CuGaSe2 (space group #156) by GGA-PBEsol → density 5.579 g/cm³, mean distance to the nearest neighbour 2.368 Å, lattice constant a 3.941 Å, lattice constant c 6.443 Å, mean distance from the Se site to its 4 nearest neighbours 2.423 Å; vs lab value: CuGaSe2 (chalcopyrite, I-42d): density = 5.56 g/cm³
CdHg3Zn2Se6 (space group P3m1) by SevenNet-l3i5 (machine-learned potential) → shear modulus (Hill average) 14.25 GPa, Young's modulus (Hill average) 38.75 GPa, elastic constant C11 63.59 GPa, elastic constant C12 38.08 GPa, elastic constant C13 32.36 GPa, elastic constant C33 82.35 GPa
PtRuNi2Si4 (space group Pm) by r²SCAN → density of states within about 0.2 eV of the Fermi level 0.267 states/eV per atom
Rb2Fe3ZnF12 (space group #12) by PBE+U → largest spin moment on one atom 4.420 μB